Simulation summary

According to r2SCAN+rVV10, the reaction Mo(cht)(CO)3 → C10H7MoO3* + H* (by C-H scission, on the surface's metal atoms; Mo(cht)(CO)3 = tricarbonyl(cycloheptatriene)molybdenum) at a full inhibitor layer of trimethoxy(propyl)silane (bound by Si(nPr)(OMe)3 → SiC5H13O2* + CH3O*; 1.7 per nm²) on bare TiN(100) (1.78 nm² cell) (remark: an unconfirmed saddle) has a q_Bader of the reacting C atom at the transition state of -0.33 e and a q_Bader of the reacting H atom at the transition state of -0.35 e.